Compound & Symmetry & Case & Method & Result \\
\hline
orthorhombic TaHfMo$_2$P$_4$ & Amm2, no. 38 & - & optB88-vdW & density of states within about 0.2 eV of the Fermi level 0.319 states/eV per atom \\
tetragonal AgPbSeF & P4/nmm, no. 129 & -1% biaxial strain parallel to (001) & DFT (PBEsol) & computed band gap 1.2 eV \\
monoclinic CaCdH$_2$O$_2$F$_2$ & Pm, no. 6 & - & rMS-RPBEl & energy of formation -1.9 eV per atom \\
tetragonal Zn$_4$SnS$_5$ & I4/mmm, no. 139 & - & HSEsol & density of states within about 0.2 eV of the Fermi level 0.121 states/eV per atom \\
monoclinic Si$_2$GeC & Cm, no. 8 & - & r2SCAN meta-GGA & volume 16 Å³ per atom \\
BiSbAlS4Br & Cm & -0.8% biaxial strain in the (001) plane & r2SCAN+D3(BJ) & longest distance from Al to its first shell of neighbours 2.492 Å; strain normal to the (001) plane 0.934 % \\
Mg3Zn2O5 & R-3m & at 2 GPa & PET-OMAD-S (machine-learned potential) & mean lattice thermal conductivity at 300 K 9.489 W/(m K); lattice thermal conductivity across the c axis at 300 K 11.06 W/(m K); lattice thermal conductivity along the c axis at 300 K 6.353 W/(m K); mean lattice thermal conductivity at 300 K with a single isotope of each element 9.753 W/(m K) \\
tetragonal La$_6$InAgZn$_4$ & I4/mmm, no. 139 & - & r2SCAN+SOC & density of states within about 0.4 eV of the Fermi level 0.919 states/eV per atom \\